SrAl9ZrO18B in P63/m, hexagonal by r2SCAN → G 130 GPa, Young's modulus (Y) 324 GPa